Computed values

LaSiGeTaO8 (I-4m2) (-1.5% biaxial strain in the (100) plane) was studied in PBEsol (remark: doubtful), where its mean electron mass equals 1.99 electron masses.
Mg2Cd2SeTe3 (Pmmm) was studied in LDA (remark: doubtful), where its density of states within about 0.2 eV of the Fermi level equals 0.201 states/eV per atom.